Simulation summary

At the r2SCAN meta-GGA level, orthorhombic TaReB (Pmma, No. 51) shows a net spin moment of 0.00 μB per atom. According to r2SCAN meta-GGA, MgSe (P4222) has a net spin moment of 0.00 μB per atom. At the r2SCAN meta-GGA level, trigonal Ca₂La₂O₅ (P-3, No. 147) shows a net spin moment of 0.00 μB per atom. At the r2SCAN meta-GGA level, Sr3SnO4 (P4/mmm) shows a net spin moment of 0.00 μB per atom. At the r2SCAN meta-GGA level, BaTaAg (P-4m2) shows a net spin moment of 0.00 μB per atom. According to r2SCAN meta-GGA, tetragonal NiPd₅Hg₄ (P4/m, No. 83) (remark: the magnetic order is undecided) has a net spin moment of 0.10 μB per atom. At the r2SCAN meta-GGA level, cubic Cu₄O₃ (I-43d, No. 220) shows a net spin moment of 0.00 μB per atom. According to r2SCAN meta-GGA, orthorhombic MnFe (Imma, No. 74) has a net spin moment of 0.00 μB per atom. At the r2SCAN+rVV10 level, monoclinic VPt₂Sb₃ (Pm, No. 6) shows a net spin moment of 0.00 μB per atom. At the r2SCAN+rVV10 level, monoclinic C₄Sb (C2/m, No. 12) shows a net spin moment of 0.00 μB per atom. According to r2SCAN meta-GGA, Sc2Mn3Ge (Ama2) has a net spin moment of 0.00 μB per atom. At the r2SCAN meta-GGA level, monoclinic Sr₃BiMnFeSb₂O₁₂ (Cc, No. 9) shows a net spin moment of 0.00 μB per atom. According to r2SCAN meta-GGA, tetragonal SrPrMn₂As₂N (I4mm, No. 107) (remark: 4f moments left out) has a net spin moment of 0.00 μB per atom. According to r2SCAN meta-GGA, CrMnFeC (Pna21) has a net spin moment of 0.69 μB per atom. At the r2SCAN meta-GGA level, trigonal BiGeSbO₆ (P312, No. 149) shows a net spin moment of 0.00 μB per atom. At the r2SCAN+U level, rhombohedral Fe₅AlMo₂O₁₂ (R3, No. 146) shows a net spin moment of 0.45 μB per atom. According to HSE06 hybrid DFT, orthorhombic AgInS₂ has a net spin moment of 0.00 μB per atom. At the r2SCAN+U+rVV10 level, hexagonal GeO₂ shows a net spin moment of 0.00 μB per atom. At the DFT-LDA level, orthorhombic Li₃FeN₂ (Ibam, No. 72) shows a net spin moment of 0.00 μB per atom. At the r2SCAN+rVV10 level, monoclinic PtSnS₂ (C2/c, No. 15) shows a net spin moment of 0.00 μB per atom. At the r2SCAN meta-GGA level, Hf5C2 (I41/a) shows a net spin moment of 0.00 μB per atom. At the r2SCAN meta-GGA level, rhombohedral Zr₂AgB₃ (R3m, No. 160) shows a net spin moment of 0.00 μB per atom. According to r2SCAN meta-GGA, trigonal CoVWN₄ (P3m1, No. 156) has a net spin moment of 0.01 μB per atom. According to r2SCAN meta-GGA, triclinic Sr₂Zn₂TiN₄ (P-1, No. 2) has a net spin moment of 0.00 μB per atom. At the r2SCAN meta-GGA level, Ca3Ru (Pnma) shows a net spin moment of 0.00 μB per atom. According to r2SCAN meta-GGA, Sr2NbMoO6 (P4/mcc) has a net spin moment of 0.00 μB per atom. At the r2SCAN meta-GGA level, monoclinic CoGa₆O (P2₁, No. 4) shows a net spin moment of 0.00 μB per atom. According to r2SCAN meta-GGA, orthorhombic Nb₁₀V₁₄GaSn₇H₂ (Pmmm, No. 47) has a net spin moment of 0.00 μB per atom. At the r2SCAN meta-GGA level, monoclinic CaAl₂S₄ (P2/c, No. 13) shows a net spin moment of 0.00 μB per atom. At the r2SCAN meta-GGA level, orthorhombic Ag₂SeO₄ (Pnma, No. 62) shows a net spin moment of 0.00 μB per atom. According to HSE06+D3, monoclinic Y₂CoSnO₆ (P2₁/c, No. 14) has a net spin moment of 0.00 μB per atom. According to r2SCAN meta-GGA, tetragonal In₂N (P4₂/nmc, No. 137) has a net spin moment of 0.00 μB per atom.